H at the Σ = 5 (310)[001] symmetric tilt grain boundary in bcc W, 1.26 solute atoms/nm² | RPBE (remark: the same calculation in r2SCAN missed its lab check) | segregation energy at the most favorable segregation site, referenced to the lowest-energy bulk W site (negative means segregation is favorable) -1.00 eV
gas-phase proton-transfer reaction RuF5 + HCOOH → Ru(HCOO)F4 + HF | CCSD(T)//ωB97X-D3(BJ) (remark: the same calculation in ωB97M-V missed its lab check on activation energies; its basis overbinds saddles with such heavy atoms, so the barrier is probably too low) | quartet-path enthalpy barrier at 298 K measured from the separated reactants -65.1 kJ mol⁻¹
InAlP2 [P-4m2], interstitial Mg | r2SCAN with HSE06 band edges (remark: a lower state may be missing; the guest may have taken a host atom's site) | transition level ε(+2/0) measured from the VBM 1.96 eV | transition level ε(+2/0) measured down from the CBM 0.31 eV
A-lanthanum sesquioxide, complex of zirconium at the lanthanum position and interstitial oxygen, charge 0, spin 1/2, about Cs symmetry, nucleus: La with 7 O at 2.28 to 2.78 Å, 5.51 Å from the atom with the most spin | HSE06 (remark: this charge is never the stable one; the isotropic part lacks core polarization) | A$_{iso}$(¹³⁹La) 4.00 MHz | ¹³⁹La dipolar hyperfine term A$_{dip}$ (A∥ = A$_{iso}$ + 2A_dip) 0.58 MHz
C-type yttrium sesquioxide, tin at the yttrium position, 6-fold O-coordinated Y site, mean distance 2.28 Å, total magnetic moment 1 μB for q = 0 and 0 μB for q = -1 | r2SCAN (remark: one charge is never the lowest (negative U); such values missed their lab check) | structural relaxation energy of the q = 0 state from the atomic positions of the q = -1 state 1.32 eV | Huang–Rhys factor in charge state 0, starting from the geometry of charge state -1 41 | effective vibrational energy ħΩ of the charge 0 state along the 0/-1 configuration coordinate 28 meV | structural relaxation energy of the q = -1 state from the atomic positions of the q = 0 state 1.28 eV | Huang–Rhys factor in charge state -1, starting from the geometry of charge state 0 38 | effective vibrational energy ħΩ of the charge -1 state along the 0/-1 configuration coordinate 29 meV
Al2O3 on Al0.25Ga0.75N(0001), Ga atom (bonded to 1 O at 1.91 Å and 3 N at 1.93 to 1.97 Å; 3.5 Å from the defect's centre; 0.9 Å into the Al0.25Ga0.75N from the interface at the Ga face (0001) of Al0.25Ga0.75N) at interstitial H (charge +1; 0.7 Å into the amorphous Al2O3 from the interface at the Ga face (0001) of Al0.25Ga0.75N) in a stack | r2SCAN ΔSCF on HSE06 geometries (remark: atoms' shifts narrowly missed their lab check; one small model of the interface; the glass has partly ordered; a bond of the stack has broken) | Ga 2p core-level shift relative to the mean binding energy inside defect-free Al$_{0.25}$Ga$_{0.75}$N 0.81 eV
amorphous In-Ga-Zn-O (In:Ga:Zn = 10:1:1), In atom (bonded to 6 O; 3.68 Å from the defect) at an O vacancy holding one H (charge +1; as H on metal; the missing O was bonded to 1 In, 1 Ga and 1 Zn; nearest metals Ga at 1.8 Å, Zn at 2.0 Å, In at 2.2 Å, In at 3.3 Å and In at 3.7 Å) | LAK on r2SCAN geometries (remark: such values missed their lab check, which had only other elements; a learned potential made the glass; the structure isn't a minimum in HSE06) | nuclear quadrupole interaction constant C_Q(¹¹⁵In) 268 MHz
suspended 6-cation-layer-thick TiO$_{2}$ membrane cut parallel to the (101) plane of anatase (I41/amd), p(2×1), clean surfaces, 2 substitutional N at O sites with 1 O vacancy per 39 Å² cell, dopants in the second cation layer from the surface | one-shot HSE06 on r2SCAN+rVV10 orbitals and geometries (remark: the same calculation in r2SCAN+rVV10 missed its lab check) | E$_{seg}$ relative to the film center (negative favors segregation) 0.004 eV per N
(CH$_{3}$)$_{3}$CNH$_{2}$ on MeCp-covered Ru(0001) (MeCp coverage 1.9 nm⁻²), supercell area of 1.59 nm² | rev-vdW-DF2 (remark: this method missed its lab check on clean surfaces) | ΔE$_{ads}$ (negative for stable adsorption) -1.12 eV
ordered Mg$_{0.75}$Cd$_{0.25}$Te [#215], niobium at the cadmium position, ordered alloy | HSE06 | PL FWHM (300 K, hole capture, initial charge 0) 0.30 eV
Pt6 cluster on Rh(111), unreacted with the surface | PBEsol (remark: the same calculation in r2SCAN+rVV10 missed its lab check; a larger cell may hold a lower, longer shape) | relative energy of the upright or heaped isomer with respect to the flat-lying isomer 1.24 eV
zinc-blende SiGe [F-43m], Ni on Si's site, an ordered alloy, charge +1, spin 1/2, about C3v symmetry, nucleus: Ni with 4 Ge at 2.31 to 2.35 Å, part of the defect and with the most spin | r2SCAN on HSE06 geometries (remark: transition-metal guests' couplings missed their lab check; sensitive to the k-mesh; much of the isotropic part may be the PAW potential's error; rough, as it's sensitive to the k-mesh; the orbital term is left out, and may be large) | Fermi contact term for ⁶¹Ni 16.0 MHz